{"compound": "trigonal PtSi₄C₄Sn", "space_group": "P3m1, no. 156", "method": "r2SCAN-L", "mean density of states in a window of roughly ±0.2 eV centred on EF [states/eV per atom]": 0.148}
{"compound": "NbWSSe3", "space_group": "P3m1", "method": "HSE06+D3(BJ)", "frequency of the lowest Γ-point optical mode (negative values denote imaginary frequencies) [1/cm]": 30.38}
{"compound": "tetragonal SrGaAlS₄", "space_group": "P4/nbm, no. 125", "method": "r²SCAN", "remark": "without LO-TO splitting", "highest optical phonon frequency at Γ [1/cm]": 488}
{"compound": "Co4HfV3", "space_group": "Im-3m", "method": "PET-OMat-S (machine-learned potential)", "bulk modulus [GPa]": 177}
{"compound": "tetragonal Ag₅Al", "space_group": "P4/mmm, no. 123", "system": "under an applied pressure of 1.5 GPa", "method": "MS-B86bl", "V/N [A^3/atom]": 16.6}
{"compound": "rock-salt titanium mononitride", "system": "+1.2% isotropic strain within the (111) plane", "method": "r²SCAN", "ab-plane electron-phonon resistivity at 300 K [micro-ohm cm]": 18.54, "c-axis electron-phonon resistivity at 300 K [micro-ohm cm]": 17.73, "λep": 0.795, "electron mean free path at 300 K [nm]": 3.464, "experiment": "unstrained TiN (Fm-3m): resistivity 25 μΩ cm (bulk)"}
{"compound": "tetragonal GaAl₂N₃", "space_group": "I4̄m2, no. 119", "system": "under an applied pressure of 6 GPa", "method": "r²SCAN", "V/N [A^3/atom]": 10.5}
{"compound": "triclinic Be₂Zn₃CdTe₆", "space_group": "P1, no. 1", "method": "HISS", "electron effective mass [m_0]": 0.19}